hybrid DFT (HSE06) predicts that carbon replacing nitrogen complexed with beryllium replacing aluminum in AlN (aluminum nitride) (charge +1, spin 1/2, about Cs symmetry, nucleus: N with 1 C at 1.53 Å, 1 Be at 1.68 Å and 2 Al at 2.02 Å, 1.53 Å from the atom with the most spin) (remark: this charge is never the stable one) has a ¹⁴N A-tensor eigenvalue of smallest magnitude of -3.57 MHz, a ¹⁴N A-tensor eigenvalue of intermediate magnitude of -4.18 MHz, a principal ¹⁴N hyperfine coupling constant of largest magnitude of 16.2 MHz and a core polarisation term of the ¹⁴N isotropic HFCC of -6.03 MHz.